[LDA] Y-substituted ZnO in the zinc blende structure, 4.17% of cation sites, charge-balanced by empty cation sites (2.08% of cation sites), fully relaxed, single Zn45Y2O48 SQS (remark: not checked against measurements): a-axis length = 4.498 angstrom
[LAK on r2SCAN geometries] 1.4×10²¹ cm⁻³ C-doped GaAlAs2 (P-4m2 host, Al-site dopant fraction 12.5%), ordered alloy, periodic dopants in charge state q = 0, undoped lattice parameters from r2SCAN, w/o SOC (remark: not checked against measurements; one dopant per cell can't show mixed charge states): number of mobile carriers per dopant in the bands of the host = 0.00
[r2SCAN with semicore states] Ga2O3 in the amorphous state, 108 O atoms, pristine, quenched model 6 (remark: such values missed their lab check; a learned potential made the glass): avg. ¹⁷O QCC magnitude (C_Q, all sites) = 5.17 MHz, site-averaged magnitude of the ¹⁷O NMR quadrupolar coupling C_Q (4 sites with 2 metal atoms in the first coordination shell) = 5.21 MHz, site-averaged magnitude of the ¹⁷O NMR quadrupolar coupling C_Q (97 sites with 3 metal atoms in the first coordination shell) = 5.35 MHz, site-averaged magnitude of the ¹⁷O NMR quadrupolar coupling C_Q (7 sites with 4 metal atoms in the first coordination shell) = 2.68 MHz
[HSE06 on r2SCAN geometries] amorphous InGaO_x (In/Ga = 2/1), In atom (bonded to 5 O and 1 H; to 6 O without the defect; 2.23 Å from the defect) at an O vacancy holding one H (charge +1; as H on metal; the missing O was bonded to 2 In and 1 Ga; nearest metals Ga at 2.0 Å, In at 2.1 Å, In at 2.2 Å, In at 3.4 Å and In at 3.6 Å) (remark: such values missed their lab check, which had only other elements; a learned potential made the glass; includes a lasting rearrangement of the glass; the sign means little, as η is near 1): C_Q(¹¹⁵In) = -119 MHz
[r2SCAN+rVV10] β-Si3N4(0001) with mixed NH2 (6.0 per nm²) and NH (6.0 per nm²) termination, reaction N-H* + VCl4 → N-VCl3* + HCl (first ligand exchange), slab model with a 1.50 nm² lateral cell: Bader net atomic charge on the reacting N atom, transition state = -1.59 e, Bader net atomic charge on the reacting H atom, transition state = 0.39 e, Bader net atomic charge on the reacting V atom, transition state = 1.88 e, Bader net atomic charge on the reacting Cl atom, transition state = -0.49 e
[r2SCAN+rVV10] CaMgSi2O6 in the amorphous state, one H2O molecule, transition state at a single cell's bottleneck: centre to nearest atom of the empty glass 1.51 Å, shortest guest–glass separation H···O 1.24 Å (remark: a learned potential made the glass; bonds of the glass change; for the intact gas, which may also react with the glass; the gas reacts beyond the saddle; a lower path may be missing): overall charge on the molecule by Bader partitioning = -0.10 e, bond length (maximum over the molecule's bonds) = 1.121 angstrom, maximum host-atom displacement = 0.78 angstrom, strain energy stored in the glass = 1.53 eV
[PBEsol on HSE06 geometries] α-quartz germania (P3121), Si-Hf pair (SiGe–HfGe), charge +1, spin 1/2, about C1 symmetry, nucleus: Ge with 4 O at 1.73 to 1.74 Å, 4.4 Å from the atom with the most spin (remark: HSE06, which gave the structure, may spread the hole too far; the isotropic part lacks core polarization): ⁷³Ge isotropic HF parameter a = 2.20 MHz, anisotropic ⁷³Ge hyperfine coupling constant b (A∥ = a + 2b) = -0.03 MHz
[r²SCAN] amorphous GaZnO_x (Ga/Zn = 1/1), O atom (bonded to 1 Ga and 2 Zn; 2.75 Å from the defect) at an O vacancy (charge 0; the missing O was bonded to 2 Ga and 1 Zn; nearest metals Ga at 1.2 Å, Ga at 1.7 Å, Zn at 2.7 Å, Ga at 3.1 Å and Zn at 3.3 Å) (remark: not checked against measurements; a learned potential made the glass; with the core hole its sign may differ): ΔEB(O 1s, initial state) with respect to the pristine-film O average = 0.13 eV, O 1s binding energy shift in the initial-state approximation, relative to the same atom without the defect = -0.14 eV
[r²SCAN] wurtzite aluminum nitride (P63mc), N-Hf pair (N(i)–Hf(Al)), charge 0, Cs symmetry, atom: the defect's N, with 1 N, 2 Al and 1 Hf as neighbours: Einstein frequency along the stiffest axis (all other atoms fixed) = 918 cm-1, Einstein wavenumber along the intermediate principal axis (all other atoms fixed) = 558 cm-1, Einstein-oscillator wavenumber ν̃_E for one atom vibrating along its axis of smallest force constant in an otherwise rigid lattice = 517 cm-1
[r2SCAN+rVV10//rev-vdW-DF2] TiI4* + H* → TiI3* + HI* at the Al-terminated (110) facet of Al3Ti with 17.1 H per nm² already preadsorbed, slab area 1.4 × 10⁻¹⁴ cm² per cell (remark: the same calculation in rev-vdW-DF2 missed its lab check on clean surfaces' barriers; the surface itself rearranges; the layer rearranges into a higher form than its reference, and a lower one may exist; an adsorbed state may be short-lived; it may split as it lands; close to its periodic image, so may depend on the cell's size; the search may have missed a lower arrangement of the layer): activation barrier from reactants adsorbed at infinite separation = 1.52 eV
[ωB97M-V//ωB97X-D3(BJ)] gas-phase ion-pair formation e⁻ + HfCl(NMe2)3 → HfCl(NMe2)2⁻ + NMe2⁺ (rearranged) + e⁻ (remark: not checked against measurements): thermodynamic threshold (T = 0 K) = 9.52 eV
[harmonic transition-state theory on optB88-vdW//rev-vdW-DF2] the reaction CH3CH2I* → CH2CH2I* + H* on Mo(110) precovered with 1.7 C6H6 per nm², 1.75 nm² cell (remark: the same calculation in rev-vdW-DF2 missed its lab check on clean surfaces' barriers; any barrier to entering the layer is left out; the saddle is mainly another motion than the bond's breaking; may be too fast, as any rise to the separated fragments isn't counted; a reactant or product has no intact minimum; further bonds break past the saddle): log10(reaction probability per collision from the gas) at 300 °C, site blocking by the layer ignored = 0.0